Simulation summary

| compound | case | theory | remark | d(Si–O) [angstrom] | d(Si–C) [angstrom] | Si–F bond length to the adsorbate [angstrom] |
|---|---|---|---|---|---|---|
| α-cristobalite SiO2(101) surface with 2.4 OSi(CH3)3 and 2.4 OH groups per nm² | surface Si atom (bonded to O and 2 C, and to F of the adsorbate; 1.4 Å below the adsorbate-free surface's top heavy atom) beside reacted SiF4 (split into CH3F3Si (with CH3 from the slab, with no bond to the surface) and F (on Si)), surface coverage 0.61 nm⁻² | r2SCAN+rVV10 | one of several forms of this termination; other products may be lower | 1.63 | 1.84 | 1.62 |